{"compound": "InGaZnO4 in the amorphous state", "system": "O atom (neighbours Ga at 1.87 Å (which has 3 O), Ga at 2.00 Å (5 O), In at 2.07 Å (4 O); 2.39 Å from the defect) at an O vacancy (charge +1; the missing O was bonded to 2 In, 1 Ga and 1 Zn; nearest metals Ga at 1.7 Å, In at 2.4 Å, Zn at 2.6 Å, In at 2.8 Å and Zn at 3.2 Å)", "method": "HSE06 on r2SCAN geometries", "remark": "not checked against measurements; a learned potential made the glass; this form is never the stable one in HSE06", "isotropic ¹⁷O hyperfine coupling [MHz]": -62.0, "principal ¹⁷O hyperfine value (smallest in size) [MHz]": -48.7, "principal ¹⁷O hyperfine value (middle in size) [MHz]": -49.8, "principal ¹⁷O hyperfine value (largest in size) [MHz]": -87.5}